We ran rev-vdW-DF2 on the band of the Si-O stretch of O bonded to Hf and Si (mixed with the umbrella of SiH3 bonded to O; antisymmetric Hf-O stretch of O bonded to Hf and Si; the lower in wavenumber of 2 such; one mode per cell) at the reacting site after the step Hf-O-H* + SiH3(NiPr2) → Hf-O-SiH3* + HNiPr2 (earlier: HfCl4 binds at O-H and loses Cl as HCl, then H2O replaces the grafted group's Cl with OH, releasing HCl (three times)) on low-cristobalite SiO2(101) (single-silanol coverage: 4.9 nm⁻²) (supercell cross-section 1.6 nm²) (remark: the product may have lower forms) and found that its average length of the stretching bonds is 1.636 Å.

When the band of the antisymmetric C-H stretch of CH3 bonded to C (3 modes per cell) at the reacting site after the step O-H* + AlEt3 → O-AlEt2* + C2H6 on hydroxylated m-HfO2(-111) surface (OH coverage: 2.3 nm⁻² terminal, 2.3 nm⁻² bridging) (supercell cross-section 1.3 nm²) is calculated with PBEsol (remark: the product may have lower forms), the average length of the stretching bonds is 1.106 Å.

We ran rev-vdW-DF2 on the band of the C-C stretch of CH3 bonded to C (mixed with the N-C stretch of CH2 bonded to C and N; the lower in wavenumber of 2 such; one mode per cell) at the reacting site after the step O-H* + Hf(NEtMe)4 → O-Hf(NEtMe)3* + HNEtMe on (2×1)-reconstructed Si(100) surface with each dimer capped by one OH and one H and all OH on the same side of the row (supercell cross-section 1.2 nm²) (remark: the product may have lower forms) and found that its average length of the stretching bonds is 1.530 Å.